amorphous Ga$_2$O$_3$, Ga atom (bonded to 4 O; 3.88 Å from the defect) at interstitial H (charge -1; as a hydroxyl; nearest metals Ga at 2.5 Å, Ga at 2.6 Å, Ga at 2.9 Å, Ga at 3.2 Å and Ga at 3.2 Å) by HSE06 on r²SCAN geometries (remark: such values missed their lab check; a learned potential made the glass; it may ionize in a larger cell; metals trap two of the electrons) -> nuclear quadrupole coupling constant C_Q of ⁷¹Ga -19.6 MHz
amorphous ternary oxide containing indium and zinc in a mole ratio of 1 to 2, O atom (neighbours Zn at 1.94 Å (which has 4 O), Zn at 1.97 Å (4 O), Zn at 2.00 Å (4 O), In at 2.19 Å (4 O); 3.15 Å from the defect) at an O vacancy (charge 0; the missing O was bonded to 1 In and 3 Zn; nearest metals Zn at 1.6 Å, In at 1.6 Å, Zn at 2.2 Å, Zn at 2.8 Å and In at 3.3 Å), 1 eV broadening, energies calibrated against the measured ZnO peak by r²SCAN with half a core hole (remark: not checked against measurements; a learned potential made the glass; it may ionize in a larger cell) -> O K-edge absorption intensity at the top of peak 1 of 3 (as a cross section) 1.01 Mb, σ$_{abs}$ at O K-edge peak 2 of 3 0.89 Mb, O K-edge XANES intensity at the top of peak 3 of 3 (as a cross section) 1.05 Mb
cyclo[CCHCHCHCHCH] adsorbed on Ru/Si-terminated CsCl-type RuSi(110) precovered with 12.3 Si per nm², 0.97 nm² surface supercell by rev-vdW-DF2 (remark: this method missed its lab check on clean surfaces; the surface itself rearranges) -> E$_{form}$ using CH$_4$ gas and H$_2$ gas as references 6.19 eV, coverage-induced change in adsorption energy from the clean surface (positive if weaker) -0.02 eV
Al(CH$_3$)$_3$(ads) → Al(CH$_3$)$_2$(ads) + CH$_3$(ads) on Cl-covered Mo(110), initial Cl coverage 5.3 atoms nm⁻², 1.12 nm² surface supercell by RPBE//rev-vdW-DF2 (remark: the layer rearranges into a higher form than its reference, and a lower one may exist) -> apparent activation barrier, referenced to the gas-phase reactant 0.55 eV
the transition state of the gas-phase protolysis GeH2F2 + HF → GeHF3 + H2, singlet path by ωB97X-D3(BJ) -> interatomic distance R(Ge-H) of the cleaving bond 1.78 Å, Mayer bond order for the Ge-H bond being cleaved 0.46, interatomic distance R(H-F) of the cleaving bond 1.24 Å, Mayer bond order for the H-F bond being cleaved 0.33, forming Ge–F bond length 1.98 Å, MBO of the forming Ge–F bond 0.51
silicon (Si), $\mathrm{Zn_{Si}}$-$\mathrm{Bi_{Si}}$, charge 0, spin 1/2, about Cs symmetry, nucleus: Bi with 3 Si at 2.61 to 2.63 Å and 1 Zn at 2.66 Å, part of the defect, 3.82 Å from the atom with the most spin by r²SCAN on HSE06 geometries (remark: probably depends on the cell's size; rough, as it's sensitive to the k-mesh; the isotropic part lacks core polarization) -> A$_{iso}$(²⁰⁹Bi) -28.9 MHz, b for ²⁰⁹Bi (A∥ = a + 2b) 9.58 MHz
Cu2O [Pn-3m], N on O's site next to interstitial H, charge 0, Cs symmetry, local vibrational mode: the 4th highest of 5, in a phonon gap by DFT (r2SCAN) (remark: the structure may be metastable in r2SCAN) -> mode kinetic energy fraction on the defect N 0.44, mode kinetic energy fraction on the top contributor of 5 nearby O atoms 0.15, mode kinetic energy fraction on the 2nd-largest contributor of 5 nearby O atoms 0.15, fractional contribution of a nearby oxygen atom to the kinetic energy of the mode (3rd highest of 5 such contributions) 0.07, fractional contribution of a nearby oxygen atom to the kinetic energy of the mode (4th highest of 5 such contributions) 0.07, fractional contribution of a nearby oxygen atom to the kinetic energy of the mode (5th highest of 5 such contributions) 0.06
wurtzite ZnO [P63mc], Cu on Zn's site next to N on O's site, charge +3, spin 1/2, about Cs symmetry, nucleus: O with 4 Zn at 1.89 to 1.99 Å, 4.05 Å from the atom with the most spin by r²SCAN on HSE06 geometries (remark: may be spin-contaminated; in a test radical the isotropic part was over 25% off the all-electron value) -> ¹⁷O isotropic hyperfine coupling constant -0.94 MHz, anisotropic ¹⁷O hyperfine coupling constant b (A∥ = a + 2b) -0.47 MHz
Ruddlesden-Popper Ba5Zr4O13, stress-free, space group Ccce, the ideal Ruddlesden-Popper cell's axes a ≤ b by PBEsol on r²SCAN+rVV10 geometries (remark: not checked against measurements; its symmetry isn't settled) -> site-averaged aa component of the O Born effective charge tensor -2.88 e, bb component of the Born effective charge tensor averaged over O sites -2.88 e, avg. O Born effective charge (BEC, cc component) -2.88 e
gallium(III) arsenide (GaAs), $\mathrm{F_{As}}$, C2v-symmetric defect, net charge 0 by PBEsol at r²SCAN's lattice -> F–Ga separation averaged over 2 neighbours of the defect's fluorine atom (64-site supercell, single-k-point sampling) 2.045 Å
H abstraction from CH$_3$CH$_2$OH* forming CH$_3$CHOH* and H* on Ru(0001) functionalized with 2.5 acac per nm², 1.59 nm² cell, acac: acetylacetonate by RPBE//rev-vdW-DF2 (remark: the reactant is unbound in this method, so this means little) -> activation barrier relative to the adsorbed reactant 0.81 eV
yttrium atom replacing molybdenum next to a missing tellurium atom in a free-standing 2H-MoTe$_2$ monolayer by hybrid DFT (HSE06) (remark: a lower bound, as the guest's own compounds aren't counted; not checked against measurements) -> formation enthalpy of the neutral defect, ΔH$_f$(q = 0), Mo-rich, Y chemical potential set by hcp Y 0.62 eV, formation enthalpy of the neutral defect, ΔH$_f$(q = 0), Te-rich, Y chemical potential set by hcp Y 0.12 eV
a-Ta$_2$O$_5$ functionalized with OH at 4.7 groups/nm², N atom (in C8H26HfN4; bonded to 2 C and Hf; one of 2 alike) of reacted Hf(NMe2)4 (turned into C8H26HfN4 (with H2 from the slab, on O)), 0.79 nm⁻² coverage by r²SCAN on r²SCAN+rVV10 geometries (remark: one small patch, and a learned potential made the glass; the surface is metastable, as it has a lower form; other products may be lower) -> N Bader charge (ground state) -1.30 e, atoms-in-molecules (AIM) charge on N with the core vacancy present and its charge counted -1.21 e, adsorbate Bader electron gain in the core-hole state (overstates charge transfer) 0.12
α-quartz SiO2(10-10) with 7.6 vicinal silanols per nm², after adsorbing 0.8 HF per nm², surface unit cell of 1.31 nm² by r²SCAN+rVV10 (remark: from a provisional projection) -> baseline mean ICOHP per surviving Si–O back bond, prior to modification, surface Si that goes on to bond 1 added F -9.12 eV, post-modification mean ICOHP of surviving back bonds to O at surface Si bonded to 1 added F -9.32 eV
(10$\bar{1}$0)-oriented GaN whose outermost Ga atoms each carry one NH$_2$ and whose outermost N atoms each carry one H, O atom (bonded to N and Ga of the surface; accepting an H bond from N) of reacted atomic O (turned into H2NO (with NH2 from the slab, on Ga)), 1.01 nm⁻² coverage by PBEsol ΔSCF on r²SCAN+rVV10 geometries (remark: its lab check passed, but had no case like this; other products may be lower) -> O 1s core ionization energy (relative to the vacuum level of the surface with no adsorbate, calibrated using one experimental peak) 535.83 eV
BaF$_2$(111) surface, reaction BaH2* → Ba vacancy + BaH2(g) at a top Ba atom (originally bonded to 7 F), surface unit cell of 1.48 nm² by ωB97M-V//r²SCAN+rVV10 (remark: not checked against measurements) -> desorption energy of the volatile etch product 6.06 eV